DFT results

rVV10 run on C6H4BBrO2 (C2/c), -1.5% biaxial strain in the (001) plane finished: average electron effective mass = 1.40 m_e
HSE06 hybrid DFT run on SbGa3P2As2 (R3m) finished: calculated E_gap = 0.00 eV
DFT (PBEsol) run on Ca2AlNbO6 (Fm-3m) finished: GH = 108.1 GPa, Hill-averaged Young's modulus = 271.7 GPa, single-crystal elastic constant C11 = 342.4 GPa, single-crystal elastic constant C12 = 107.8 GPa, single-crystal elastic constant C44 = 102.4 GPa
PBEsol+SOC run on UAsSe (P4/nmm) finished: D(E) averaged from about 0.2 eV below to about 0.2 eV above EF = 1.476 states/eV per atom, max. atomic spin moment ms = 1.638 μB, maximum magnitude of the site-projected orbital moment = 2.171 μB [experiment: ordered moment 1.5 μB (ZrSiS type, for U)]
sX-LDA run on KVSe2O8 (C2/m) finished: net spin moment = 0.17 μB per atom
HSE03 run on CdFe2O4 (Imma) finished: net spin moment = 0.00 μB per atom
rVV10 run on C4HN5 (P21/c), +0.5% uniaxial strain along [100] finished: average electron effective mass = 2.47 m_e
GFN1-xTB (tight binding) run on Pb3HgSe4 (P4/mmm) finished: bulk modulus = 87 GPa
HSE06 hybrid DFT run on SrTiO3 (R3m) finished: calculated E_gap = 3.31 eV [experiment: SrTiO3 (perovskite, Pm-3m): band gap 3.3 eV]
N12 run on sigma-phase Ta2Al finished: D(E) averaged from about 0.4 eV below to about 0.4 eV above EF = 0.652 states/eV per atom
MACE-MPA-0 (machine-learned potential) run on Sn5Se3Te2 (R-3m) finished: bulk modulus = 43 GPa
r2SCAN meta-GGA run on Al5N3As2 (R3m) finished: ΔHf = -0.81 eV atom⁻¹
HSE06 hybrid DFT run on Co2B3 (P63/mmc) finished: atomic volume = 7.8 Å³/atom
r²SCAN+D3(BJ) run on C3H5N3O8 (Cmc21), at 2 GPa (remark: doubtful) finished: directional harmonic mean hole mass ⟨1/mh*⟩⁻¹ = 5.125 m_e
r2SCAN meta-GGA run on Si (C2/m), +3.6% biaxial strain in the (010) plane finished: lowest zone-center optical phonon frequency (negative if imaginary) = 111.3 cm^-1
mBEEF run on PdAuSb2 (P-3m1) finished: calculated E_gap = 0.00 eV
r2SCAN meta-GGA run on Ca3YPt4 (I4/mmm), -1.5% uniaxial strain along [001] finished: avg. transverse strain εT = 0.498 %
PET-MAD-S 1.6 (machine-learned potential) run on SrPdAs (P-6m2) finished: GH = 29.00 GPa, Hill-averaged Young's modulus = 76.24 GPa, single-crystal elastic constant C11 = 131.0 GPa, single-crystal elastic constant C12 = 82.75 GPa, single-crystal elastic constant C13 = 34.88 GPa, single-crystal elastic constant C33 = 84.91 GPa
HSE06 hybrid DFT run on Fe3As2O8 (P-1) finished: calculated E_gap = 2.36 eV
rSCAN run on Tl4RuO4 (C2/m) finished: net spin moment = 0.22 μB per atom
DFT (PBEsol) run on Li5IrO4 (C2/m) finished: ΔHf = -1.61 eV atom⁻¹
PBEsol+SOC run on rutile VO2 (P42/mnm) finished: D(E) averaged from about 0.2 eV below to about 0.2 eV above EF = 0.516 states/eV per atom, max. atomic spin moment ms = 1.029 μB, maximum magnitude of the site-projected orbital moment = 0.024 μB
r2SCAN meta-GGA run on Cu3SbS4 (P-43m), -1% biaxial strain in the (110) plane finished: calculated E_gap = 0.00 eV [experiment: unstrained Cu3SbS4 (famatinite, I-42m): band gap 0.74 eV (298 K)]
r²SCAN0 run on CaH2 (Fm-3m), +1% biaxial strain in the (001) plane finished: calculated E_gap = 2.02 eV